Simulation summary

crystal	system	theory	remark	result
amorphous In-Ga-Zn oxide (In:Ga:Zn = 3:1:2)	Zn atom (bonded to 4 O and 1 H; to 4 O without the defect; 1.99 Å from the defect) at an O vacancy with one H 2.8 Å away (charge -1; as H on metal; the missing O was bonded to 1 In, 1 Ga and 2 Zn; the metals nearest to the vacant site are Ga at 1.5 Å, In at 1.8 Å, Zn at 2.7 Å, Zn at 2.9 Å and Zn at 3.0 Å)	HSE06 on r2SCAN geometries	such values missed their lab check; a learned potential made the glass; it may ionize in a larger cell; metals trap two of the electrons, and in HSE06 such forms are almost never as stable as charge +1; the sign means little, as η is near 1	quadrupole coupling C_Q of ⁶⁷Zn 10.2 MHz
a-GaZnO (Ga:Zn = 1:1)	Zn atom (bonded to 4 O; 3.90 Å from the defect) at an O vacancy (charge 0; the missing O was bonded to 2 Ga and 1 Zn; nearest metals Zn at 1.4 Å, Ga at 1.7 Å, Ga at 3.0 Å, Ga at 3.1 Å and Ga at 3.4 Å)	HSE06 on r2SCAN geometries	such values missed their lab check; a learned potential made the glass	quadrupole coupling C_Q of ⁶⁷Zn 36.2 MHz
a-InZnO (In:Zn = 5:1)	Zn atom (bonded to 4 O; 3.39 Å from the defect) at an O vacancy holding one H (charge +1; as H on metal; the missing O was bonded to 3 In; nearest metals In at 1.9 Å, In at 2.0 Å, In at 2.1 Å, Zn at 3.5 Å and In at 3.5 Å)	r2SCAN meta-GGA	such values missed their lab check; a learned potential made the glass	quadrupole coupling C_Q of ⁶⁷Zn -24.1 MHz; field-gradient asymmetry η 0.61
amorphous InGaZnO$_4$ with a low mass density of 5.24 g cm⁻³	Zn atom (bonded to 5 O; 3.82 Å from the defect) at an O vacancy with one H 3.9 Å away (charge -1; as H on metal; the missing O was bonded to 2 In and 1 Ga; the metals nearest to the vacant site are In at 1.6 Å, In at 2.0 Å, In at 2.9 Å, In at 3.5 Å and Ga at 3.5 Å)	r2SCAN meta-GGA	such values missed their lab check; a learned potential made the glass; metals trap two of the electrons, and in HSE06 such forms are almost never as stable as charge +1	quadrupole coupling C_Q of ⁶⁷Zn 8.6 MHz; field-gradient asymmetry η 0.22